Calculated properties

We ran HSE06 on Mo4NiGaS8 (space group F-43m) and found that its D(E) averaged from about 0.4 eV below to about 0.4 eV above EF is 0.403 states/eV per atom.